Task: estimate the PET-MAD-S 1.6+D3(BJ) (machine-learned potential) result for monoclinic ordered Hf₀.₅Zr₀.₅Mo₂O₈ (C2/m).
Answer: volume 14.6 A^3/atom

Task: estimate the GGA-PBEsol result for tetragonal CaTaNi₆ (P4/mmm).
Answer: volume 12.6 A^3/atom

Task: estimate the SOGGA result for La8CoPd3 (R-3m).
Answer: volume 28.5 A^3/atom

Q: What does GGA-PBEsol give for tetragonal Ti₈AgAuGa₆ (I4/mmm)?
A: The volume is 15.4 A^3/atom.

Q: What does r2SCAN+SOC give for Ti2RhSi2 (P4/mbm)?
A: The volume is 14.5 A^3/atom.

Q: What does EAM (force field) give for Co2Pt2Ni7 (C2/m)?
A: The volume is 11.4 A^3/atom.

Q: What does r²SCAN give for Co4Cu3Ag3Al4 (P-1)?
A: The volume is 13.0 A^3/atom.

Task: estimate the SevenNet-0 (machine-learned potential) result for tetragonal ZrNbN (P4/nmm).
Answer: volume 14.3 A^3/atom

Q: What does GGA-PBEsol give for cubic Co₂AlSi (Fm3̄m)?
A: The volume is 10.8 A^3/atom.

Q: What does SevenNet-0 (machine-learned potential) give for rhombohedral HfZn₃Ga₃ (R3̄m)?
A: The volume is 18.3 A^3/atom.

Q: What does EAM (force field) give for rhombohedral Co₃Ag₃Cu (R3m)?
A: The volume is 14.1 A^3/atom.

Q: What does r²SCAN give for monoclinic Li₂MgSnSe₃S (Pc)?
A: The volume is 24.9 A^3/atom.

Q: What does r2SCAN+SOC give for Ti2Ta2Zn (Fmmm)?
A: The volume is 16.9 A^3/atom.

Task: estimate the r²SCAN result for cubic ordered Cu₂Zn₀.₅Cd₀.₅O₄ (F4̄3m).
Answer: volume 10.8 A^3/atom

Q: What does GGA-PBEsol give for rhombohedral CdSn₃Se₄ (R3̄m)?
A: The volume is 25.3 A^3/atom.

Task: estimate the HSE result for Ca3STe2 (P-3m1).
Answer: volume 29.2 A^3/atom